{"formula": "Zn7Ag5", "sg": "C2/m, No. 12", "xc": "r²SCAN", "unscreened plasma energy of free electrons [eV]": 7.73, "least unscreened plasma energy over polarisations [eV]": 7.54, "lowest plasmon [eV]": 9.34, "plasmonic quality −ε1/ε2 at 633 nm": 1.0, "sunlight absorbed by an opaque piece [%]": 18, "daylight through a 10 nm film [%]": 23}
{"formula": "La6SiAs2S3", "sg": "C2/m, No. 12", "xc": "r2SCAN+rVV10", "shear modulus [GPa]": 43.8, "Young's modulus [GPa]": 110, "Poisson ratio": 0.26, "density [g/cm³]": 5.55, "hydrostatic bulk modulus [GPa]": 75.0, "universal anisotropy index": 1.1}
{"formula": "ordered Ta0.5Nb0.5SiSb", "sg": "P4mm, No. 99", "xc": "r²SCAN", "formation energy [eV per atom]": -0.39}
{"formula": "Ru2Sb2O7", "sg": "Fd-3m, No. 227", "xc": "r²SCAN", "calculated band gap [eV]": 0.40}